DFT results

With B3LYP-D4/C-PCM with no outer waters, we obtain for [Au(C2O4)(OH)(H2O)] in water (square planar, singlet, ligand bound by 2 carboxyl O; ligand, in any protonation state: oxalate) a length of the shortest bond between Au and a carboxyl O of the ligand of 1.981 Å, a longest bonded Au–O(carboxy) distance of 2.027 Å, an Au–OH bond length of 1.966 Å and an Au–Ow bond distance of 2.059 Å.